{"formula": "HfNi2Si3", "sg": "I4/mmm", "xc": "DFT-r2SCAN", "formation energy from the elements [eV/atom]": -0.7}
{"formula": "Ca2Mg(BO3)2", "sg": "C2/m", "xc": "DFT-r2SCAN", "formation energy from the elements [eV/atom]": -3.1}
{"formula": "monoclinic NiTi2O5", "sg": "C2/c", "xc": "r2SCAN+U", "magnetic moment per atom [μB/atom]": 0.0}
{"formula": "tetragonal Ti6CN2", "sg": "P42/mnm", "xc": "isotropic Eliashberg theory in r2SCAN", "T_c (iso. Eliashberg, r2SCAN, incl. any SOC correction) [K]": 0.0}